[r2SCAN] MgMnTe4 (P2_1/c): mean spins with what they induce (Mn) = 4.9 μB
[r2SCAN] Sr2RhSnO6 (P2_1/c): mean spins with what they induce (Rh) = 1 μB
[r2SCAN] CoInTiSe3 (P2_1/m): mean spins with what they induce (Co) = 1.78 μB
[r2SCAN] quadruple perovskite CaCu3Ru4O12: mean spins with what they induce (Cu) = 0.50 μB, mean spins with what they induce (Ru) = 1.62 μB
[r2SCAN] RbMnIO6 (P312): mean spins with what they induce (Mn) = 3 μB
[r2SCAN] TlRu(SO4)2 (R-3): mean spins with what they induce (Ru) = 1 μB
[r2SCAN+U+rVV10] VOBr (Pmmn): mean spins with what they induce (V) = 2 μB
[r2SCAN+U] beta-Mn2V2O7 (C2/m): mean spins with what they induce (Mn) = 5 μB
[r2SCAN] ZnMnAl4Se8 (C2): mean spins with what they induce (Mn) = 5 μB
[r2SCAN+U+rVV10] TiOCl (Pmmn): mean spins with what they induce (Ti) = 1 μB
[r2SCAN+rVV10] Rb2TcBr2Cl4 (I4/mmm): mean spins with what they induce (Tc) = 3 μB
[r2SCAN+rVV10] CoTa2S6 (C2/m): mean spins with what they induce (Co) = 0.90 μB
[r2SCAN] Rb3Ag2FeF9 (P-3m1): mean spins with what they induce (Fe) = 3.98 μB
[r2SCAN] Li2MgIrO4 (P2/m): mean spins with what they induce (Ir) = 0.99 μB
[r2SCAN] Rb2AuF6 (C2/m): mean spins with what they induce (Au) = 1 μB
[r2SCAN+U] EuAs2O6 (P-31m): mean spins with what they induce (Eu) = 7 μB
[r2SCAN] NaPdZr2F11 (C2/m): mean spins with what they induce (Pd) = 2 μB
[r2SCAN] Mg14NiVO16 (P4/mmm): mean spins with what they induce (Ni) = 1.93 μB, mean spins with what they induce (V) = 2.96 μB
[r2SCAN] AgMnPdO4 (Imma): mean spins with what they induce (Mn) = 3.94 μB
[r2SCAN+U] Cs2ZnCoO4 (Fddd): mean spins with what they induce (Co) = 5 μB
[r2SCAN] Hf2MnAu (P4/mmm): mean spins with what they induce (Mn) = 2 μB
[r2SCAN+U] EuAgBi (P6_3/mmc): mean spins with what they induce (Eu) = 6.99 μB
[r2SCAN] BaNiSe2 (P4/nmm): mean spins with what they induce (Ni) = 1.13 μB
[r2SCAN+U] RbCrSnO4 (Pm): mean spins with what they induce (Cr) = 3 μB
[r2SCAN+U] LaMoF6 (C2/m): mean spins with what they induce (Mo) = 3 μB
[r2SCAN] Y2ScCrS6 (P21/c) (remark: Some of its fitted couplings may be false, so none of these values can be relied on): mean spins with what they induce (Cr) = 3 μB
[r2SCAN+rVV10] C8H16HgMnN12S8 (I-4): mean spins with what they induce (Mn) = 5 μB
[r2SCAN+U] LiCrP2O7 (P2_1): mean spins with what they induce (Cr) = 3 μB
[r2SCAN+U] LiIn2CrF6 (Fm-3m): mean spins with what they induce (Cr) = 3 μB
[r2SCAN] ZrCo2Ga3 (P6/mmm) (remark: With all its spins parallel, the crystal lies 9.2 meV per spin above this order in r2SCAN, which is far less than in the model. So its spins don't follow the model, and none of these values can be relied on): mean spins with what they induce (Co) = 0.53 μB
[r2SCAN] VTe (P4/nmm): mean spins with what they induce (V) = 1.81 μB
[r2SCAN] ScFeGa5 (P4/mmm): mean spins with what they induce (Fe) = 1.61 μB